DFT results

single F atom inserted into amorphous Ru50Ta50, mean over cells | r²SCAN on a learned potential's geometries (remark: a learned potential made the glass) | mean hop length along the easiest endless path: 1.7 Å
an extra O atom in amorphous Mo2C, mean over cells | r²SCAN on a learned potential's geometries (remark: a learned potential made the glass) | mean hop length along the easiest endless path: 1.3 Å
single H atom inserted into amorphous Ti35Al15N50, mean over cells | r²SCAN on a learned potential's geometries (remark: one hop may have a higher saddle; a learned potential made the glass) | mean hop length along the easiest endless path: 1.6 Å
single N atom inserted into amorphous TaN, mean over cells | r²SCAN on a learned potential's geometries (remark: exchange with the host's own atoms wasn't searched, and may be easier; a learned potential made the glass) | mean hop length along the easiest endless path: 1.7 Å
an extra O atom in amorphous Ir45Ta55, mean over cells | r²SCAN on a learned potential's geometries (remark: a learned potential made the glass) | mean hop length along the easiest endless path: 1.5 Å
an extra N atom in amorphous TiSi, mean over cells | r²SCAN on a learned potential's geometries (remark: a learned potential made the glass) | mean hop length along the easiest endless path: 1.2 Å
single O atom inserted into amorphous Ti35Si22N43, mean over cells | r²SCAN on a learned potential's geometries (remark: a learned potential made the glass) | mean hop length along the easiest endless path: 1.3 Å